Computed values

| Crystal | System | Theory | Remark | Isotropic part of the ²⁹Si hyperfine tensor [MHz] | Anisotropic ²⁹Si hyperfine constant b (A∥ = a + 2b) [MHz] |
|---|---|---|---|---|---|
| 4H-SiC | Cl–B complex (ClC–BC), 4H polytype, charge +1, spin 1/2, on the hexagonal site of C and the quasi-cubic site of C, about Cs symmetry, nucleus: Si with 4 C at 1.88 to 1.91 Å and 1 Si at 2.62 Å, 2.62 Å from the atom with the most spin, mean of 2 alike | hybrid DFT (HSE06) | the isotropic part lacks core polarization | -24.1 | -1.00 |